Computed values

formula	space group	case	functional	result
CH4N2S	P21212, orthorhombic	0.5 GPa	AK13	calculated smallest direct gap 4.000 eV
4H-Ge	-	-	DFT-HSE06	calculated smallest direct gap 0.544 eV; median energy of the optical transitions 3.800 eV
SnSi5	P2/c, monoclinic	-	DFT-r2SCAN	calculated smallest direct gap 0.416 eV
InSnS3	C2/m, monoclinic	same cell size and shape as InGeS3	HSE06+D3(BJ)	calculated smallest direct gap 1.962 eV